## Al0.8Sr0.2O1.02N0.25–InP interface
r2SCAN results
remark: a learned potential made the glass; this method failed its lab check
ρ (insulator): 3.306 g/cc
high-frequency dielectric constant of the insulator: 3.032